| crystal | system | functional | result |
|---|---|---|---|
| transition state of the gas-phase protolysis MoO2(acac)2 + CH3CH(CH3)OH → MoO2(CH3CH(CH3)O)(acac) + Hacac | singlet path; Hacac: acetylacetone (enol), acac: acetylacetonate | ωB97X-D3(BJ) | breaking Mo–O bond length 2.16 Å; Mayer bond order (MBO) of the Mo–O bond being broken 0.47; breaking H–O bond length 1.19 Å; Mayer bond order (MBO) of the H–O bond being broken 0.50; forming Mo–O bond length 2.01 Å; MBO of the forming Mo–O bond 0.60 |
| the first intermediate in the aqueous cleavage of the Mo-O bond of MoO2(OH)-OMoO2OH (a cluster model of MoO3) by H2PO4⁻ | 3 further explicit waters, etchant at 1 mol/L, a path on which the metal first binds the new group; at this point: with the bond whole and a new group other than water on the metal | B3LYP-D4/C-PCM | r(Mo–O_leaving) 1.897 Å |